DFT results

| compound | case | theory | remark | vertical transition level relative to the valence band maximum of GaAs, q = 0 → +1 [eV] | relaxation energy after the vertical transition from charge 0 to +1 [eV] | ΔQ = (Σ m$_{i}$ ΔR_i²)^½ between charge states +1 and 0 [amu^½ Å] |
|---|---|---|---|---|---|---|
| near-interface As vacancy at Al$_{2}$O$_{3}$ on As-terminated GaAs(001) | interface 1 (Al$_{2}$O$_{3}$ on the upper As-terminated (001) face of GaAs), 0.7 Å into GaAs, bonded to 2 Al + 2 Ga | HSE06 | one site in one model; one charge is only metastable; the defect moves or rebonds away from this site; includes a wider rearrangement of the stack; this method missed its lab check; includes rebonding | -0.32 | 0.31 | 14.0 |